Calculated properties

According to PBEsol, hexagonal MgIrB (No. 180) has an energy of formation of -0.44 eV/atom. At the PBE level, monoclinic TiGeO₃ (No. 12) shows an energy of formation of -2.27 eV/atom. At the PBE level, monoclinic MgCr₂O₇ (No. 6) shows an energy of formation of -1.93 eV/atom. At the r²SCAN+rVV10 level, trigonal Ta₅C₂PCl (No. 164) shows an energy of formation of -0.85 eV/atom.